Simulation summary

compound, symmetry, case, theory, remark, result
RbReCl6, "R-3, #148", "biaxial ε_∥ = -0.5%, (10-10) plane", SevenNet-0 (machine-learned potential), -, elastic strain energy 0.063 meV/atom; ⟨σ_∥⟩ (tension positive) -0.065 GPa
Ti2ZnGe3, Amm2, +1% biaxial strain in the (100) plane, DFT (PBEsol), without LO-TO splitting, highest optical phonon frequency at Γ 308 1/cm
CrAl3, I4/mmm, -, DFT (PBEsol), not the ground state, cell volume per atom 14.0 Å3/atom
MgHg3ZnTe5, R3m, -2.4% uniaxial strain along [11-20], DFT (r2SCAN), -, elastic strain energy 2.623 meV/atom; uniaxial stress σ (positive in tension) -1.042 GPa
WIn2BiO8, Cmmm, -, DFT (r2SCAN), -, cell volume per atom 13.0 Å3/atom
NiCuAg3, "Cm, #8", at 16 GPa, MACE-MPA-0 (machine-learned potential), -, lowest zone-center optical phonon frequency (negative if imaginary) 120.3 1/cm
Pb2CdSe2Te, "P3m1, #156", -, DFT (r2SCAN), -, cell volume per atom 28.9 Å3/atom
Hf2GaZn3, "R-3m, #166", -, optB88-vdW, -, enthalpy of formation -0.30 eV per atom
Ca3PbO5, "P-43m, #215", -, DFT (PBEsol), doubtful, ε_∞ (isotropic average) 6.706; static refractive index n(0) averaged over directions 2.590
AgCuHgSnS4, "I-4, #82", "biaxial ε_∥ = +0.5%, (100) plane", MACE-MPA-0 (machine-learned potential), -, cell volume per atom 23.7 Å3/atom
Mg2NbO3, "Immm, #71", using the Mg2VO3 cell parameters, hybrid DFT (HSE06), -, density of states within about 0.4 eV of the Fermi energy 0.268 states/eV per atom
K2NaLiSSe, Pmm2, -, DFT (PBEsol), -, low-frequency dielectric constant 10.3